When Ga vacancy in AgCd2GaS4 [I-42m] is calculated with r²SCAN with HSE06 band edges (remark: further charges may be stable), the N<sub>unpaired</sub> (q = +3) is 0.00, the N<sub>unpaired</sub> (q = +2) is 1, the N<sub>unpaired</sub> (q = +1) is 0.00, the N<sub>unpaired</sub> (q = 0) is 1, the N<sub>unpaired</sub> (q = -1) is 0.00 and the N<sub>unpaired</sub> (q = -2) is 1.
When a neutral Zn vacancy in Zn4P6ON12 [I-43m] (Zn-rich) is calculated with r²SCAN, the formation energy is 5.54 eV.
We ran r²SCAN on Ag<sub>3</sub>F<sub>8</sub> (10-1) [P2<sub>1</sub>/c] (top layer AgF<sub>3</sub>, then half a layer of F and Ag) and found that its local magnetic moment of the topmost Ag atoms is 0.00 μ_B.
When a random substitutional alloy of Ge<sub>x</sub>Cd<sub>1−x</sub>Te (x = 0.622) [R3m] is calculated with r²SCAN+rVV10, the E<sub>form</sub> is -0.17 eV atom⁻¹.
When CaY<sub>5</sub>Se<sub>6</sub> (001) [C2/m] (top layer CaY<sub>2</sub>, then 3 Se and, on the other side, top layer 3 Se, then 3 Y) is calculated with r²SCAN, the average surface formation energy is 1.03 J m-2 and the mean direction-averaged surface stress (tensile positive) is 0.3 N/m.
When a substitutional Sr impurity at the Zr site complexed with a substitutional Ti impurity at the Zr site in monoclinic zirconium(IV) oxide is calculated with r²SCAN (remark: the host may rearrange around Sr_Zr–Ti_Zr(0)), the metastable transition level ε(-1/0) measured from the VBM is 0.72 eV.
When a S self-interstitial in MgHg<sub>2</sub>S<sub>3</sub> [Imm2] is calculated with r²SCAN+rVV10 with HSE06 band edges, the N<sub>unpaired</sub> (q = +3) is 1, the N<sub>unpaired</sub> (q = +2) is 0.00 and the N<sub>unpaired</sub> (q = 0) is 0.00.
We ran r²SCAN+rVV10 on Bi2Se [P-3m1] and found that its volume per atom is 31.7 Å^3/atom.
When the (101) surface of Cu2GaF6 [Pnnm] (ending in F over CuF) is calculated with r²SCAN, the E<sub>vac</sub> − E<sub>F</sub> is 5.57 eV.
We ran r²SCAN on the (11-1) surface of Ba2LaNbO6 [C2/m] (ending in O over LaNbO2 and, on the other side, ending in O over 2 Ba) and found that its average surface formation energy is 0.87 J m-2, its occupied surface-state energy relative to the VBM is 0.44 eV and its mean direction-averaged surface stress (tensile positive) is 1.2 N/m.
We ran r²SCAN on a dilute Fe solute in TiAl3 [I4/mmm] (remark: it replaces Ti; with a chemical potential of -1.75 eV for the replaced atom) and found that its enthalpy of solution from the pure element is -0.15 eV.
We ran DD-RSH-CAM on antisite Cd on the Te sublattice in ordered Mg<sub>0.25</sub>Cd<sub>0.75</sub>Te [Amm2] (Wyck. 4d, x/a = 0, y/b = 0.25, z/c = 0.88) (remark: further charges may be stable) and found that its transition level ε(0/+2) measured from the VBM is 1.40 eV, its transition level ε(0/+2) measured down from the CBM is 0.99 eV, its transition level ε(-1/0) measured from the VBM is 2.10 eV and its transition level ε(-1/0) measured down from the CBM is 0.29 eV.
When Cs<sub>4</sub>CeO<sub>4</sub> [C2/m] is calculated with r²SCAN+rVV10, the energy above the ground-state hull is 0.0 meV/atom, the cohesive energy (E<sub>coh</sub>) is 4.23 eV atom⁻¹ and the mass density is 5.62 g/cc.
When YGaF<sub>6</sub> (100) [Fm-3m] (top layer F, then YGaF<sub>4</sub>, from the bulk band edges) is calculated with HSE06, the electron affinity χ is 3.69 eV.
We ran r²SCAN on a random alloy of Au0.5Fe0.5 [Im-3m] (remark: The cell didn't keep the structure that is given, since it was strained by 21%, so its values are those of a distorted form) and found that its E<sub>form</sub> is 0.10 eV atom⁻¹.
We ran r²SCAN with HSE06 band edges on Co on Ga's site in Ba2InGaO5 [Imma] and found that its emission bandwidth at 300 K for electron capture by a center of charge +1 is 0.61 eV.